Computed values

Within PBEsol ΔSCF on r2SCAN+rVV10 geometries, a surface Co atom (bonded to 9 Co, and to C of the adsorbate; 0.2 Å above the adsorbate-free surface's top heavy atom; one of 3 alike) beside intact adsorbed tricarbonyl(1,3-cyclohexadiene)ruthenium on adsorbate-free Co(0001) (surface coverage 1.19 nm⁻²) (remark: its lab check passed, but had no case like this; about the mean of a spin-split line) is found to have a core-level Co 2p3/2 binding-energy shift (relative to the substrate's own line) of -0.09 eV. Within RPBE ΔSCF on r2SCAN+rVV10 geometries, a Co atom (bonded to N and 3 C) of intact adsorbed Co(CO)3(NO) on adsorbate-free Ir(111) (surface coverage 0.98 nm⁻²) (remark: not checked against measurements; at best metastable, as a reacted form is lower; less sure for a transition metal in a compound) is found to have a core-level Co 2p3/2 binding-energy shift (relative to Co bonded to N and 3 C in gaseous Co(CO)3(NO), after adding the adsorbate-free surface's work function) of -3.12 eV. A Co atom (in C12H10Co2O6; bonded to 6 C) of reacted dicobalt hexacarbonyl tert-butylacetylene (rearranged) on bare AlN(10-10) (coverage 0.59 per nm²) was studied in HSE06 ΔSCF on r2SCAN+rVV10 geometries (remark: not checked against measurements; other products may be lower; less sure, as electrons probably drifted into a level that the hole pulls down; less sure for a transition metal in a compound), where its core-level Co 2p3/2 binding-energy shift (relative to Co bonded to 5 C and Co in gaseous CCTBA) equals -0.50 eV. Within r2SCAN ΔSCF on r2SCAN+rVV10 geometries, a Co atom (in C6H5CoO; bonded to 6 C, and to 2 Pt of the surface) of the adsorbed product of the step CoCp(CO)2 → Co(C5H5)(CO)* + CO* on bare Pt(111) (coverage 0.94 per nm²) (remark: not checked against measurements; not fully relaxed in its magnetic state; the product may have lower forms; less sure for a transition metal in a compound) is found to have a core-level Co 2p3/2 binding-energy shift (relative to Co bonded to 7 C in gaseous CoCp(CO)2, after adding the adsorbate-free surface's work function) of -2.06 eV, an initial-state part of the Co 2p3/2 shift (relative to Co bonded to 7 C in gaseous CoCp(CO)2, after adding the adsorbate-free surface's work function) of 1.34 eV and a final-state (screening) part of the Co 2p3/2 shift (relative to Co bonded to 7 C in gaseous CoCp(CO)2, after adding the adsorbate-free surface's work function) of -3.40 eV. Within RPBE ΔSCF on r2SCAN+rVV10 geometries, a surface Co atom (bonded to 7 Si, and to Ni of the adsorbate; 0.5 Å below the adsorbate-free surface's top heavy atom) beside intact adsorbed NiCp2 on bare CoSi2(111), ending in a Si-Co-Si trilayer (coverage 0.91 per nm²) (remark: its lab check passed, but had no case like this; partly dissociated, with a bond stretched by over 18%) is found to have a core-level Co 2p3/2 binding-energy shift (relative to the substrate's own line) of -0.28 eV.